Simulation summary

The (001) surface of rock-salt ZrN in Fm-3m (20.5 Å film) was studied in PBEsol, where its specific surface energy equals 1.58 J/m².
Within MACE-MPA-0 (machine-learned potential), the (100) surface of HfZrO4 in Cmmm (10.4 Å film) is found to have a specific surface energy of 0.96 J/m².